Calculated properties

K2Mn(BO3)2 [R-3m] was studied in r2SCAN+rVV10, where its formation energy equals -2.34 eV per atom.

RbAuBr3 [I4/mmm] was studied in r2SCAN+rVV10, where its formation energy equals -0.96 eV per atom.

Within r2SCAN+rVV10, K2NiPt2Se4 [Fmmm] is found to have a formation energy of -0.74 eV per atom.

cubic perovskite AgMgF3 [Pm-3m] was studied in GGA-PBE, where its formation energy equals -2.47 eV per atom.